First-principles data

HfB2 (space group P6/mmm), dissolved Cr, rich limits set by the pure elements or spontaneous vacancies, ignoring other compounds by RPBE on r2SCAN geometries (remark: the same calculation in r2SCAN missed its lab check; may not be converged with the cell's size; this route is in doubt) → Hf-rich equilibrium activation enthalpy of diffusion via V_Hf, with its most stable site as the zero of energy 9.48 eV, B-rich equilibrium activation enthalpy of diffusion via V_Hf, with its most stable site as the zero of energy 6.55 eV